Computed values

zirconium diselenide (space group No. 122) was studied in DD-r²SCANH, where its computed bandgap equals 2.84 eV. Measurements on ZrSe2 (C6 (CdI2 type), P-3m1) find an optical gap of 1.2 eV (298 K).